Simulation summary

crystal & case & functional & remark & segregation energy relative to an interstitial site in bulk Rh (negative = favorable segregation) [eV] \\
\hline
O-doped Σ9 (114)[1-10] symmetric tilt grain boundary of fcc Rh & most stable interstitial site, one solute atom per 1.23 nm² & r2SCAN meta-GGA & this method missed its lab check & -1.24 \\